DFT results

HSE06 run on La2Si2O7 (C2/m) finished: calculated electronic band gap = 6.23 eV
r2SCAN run on BaSrF4 (P4/mmm) finished: cell volume per atom = 17.9 Å³ per atom
r2SCAN run on NaGdGe₃₈Se₈S₃₂ (No. 1) finished: cell volume per atom = 22.8 Å³ per atom
HSE06 run on Pb₂SbF₇ (No. 36) finished: calculated electronic band gap = 5.70 eV
the study of doping limits (r2SCAN, against HSE06's band edges) run on MoFeGe (No. 216) finished: p-type doping limit relative to the valence band maximum = 0.33 eV, n-type doping limit below the conduction band minimum = -0.62 eV
band alignment in G0W0 (on r2SCAN's bands) run on HgGaS₂Cl (No. 122), (001) face finished: ionisation potential of the most stable crystal face from one-shot GW = 8.23 eV, electron affinity from one-shot GW = 5.37 eV
RPBE run on NbCoNi₁₄Cu₁₄H₁₆ (No. 75), (001) face finished: hydrogen adsorption energy calculated with the RPBE functional = -0.10 eV
r2SCAN run on Os₃As₂S₄ (No. 4) finished: density = 9.64 g/cm³, energy above the convex hull of competing phases = 57 meV per atom, cohesion energy = 5.06 eV/atom
r2SCAN+U run on SrFeO₄ (No. 14) finished: net magnetic moment μ = 0.00 μB/atom
r2SCAN run on Fe₄Pt₃Au (No. 139) finished: highest magnetic moment on any atom = 3.28 μ_B, spontaneous magnetization = 1.44 T, magnitude of the spin polarization at the Fermi level = 53 %, FM stabilisation energy against the most favourable competing order = 51 meV per magnetic atom
HSE06 run on GeSi₁₁As (No. 8) finished: heat of formation = 0.01 eV/atom
PBEsol run on Fe₄Ni₅Al₁₀ (No. 87), (312) face, spin polarization neglected finished: surface energy per unit area = 2.17 J/m^2
r2SCAN+U run on CaCo₃V₄O₁₂ (No. 1) finished: modulus of rigidity = 102 GPa, modulus of elasticity in tension = 264 GPa
r2SCANh run on BeGeP2 (I-42d) finished: net magnetic moment μ = 0.00 μB/atom
r2SCAN run on PbTeI₆ (No. 163) finished: cell volume per atom = 46.0 Å³ per atom
r2SCAN, against HSE06's band edges run on wurtzite AlN, Hᵢ finished: donor level below the CBM = 2.40 eV, deepest defect energy level (above the VBM or below the CBM, whichever is closer) = 2.40 eV, acceptor level above the VBM = 3.20 eV, defect formation energy of interstitial hydrogen in the +1 charge state for EF at the top of the valence band = -0.18 eV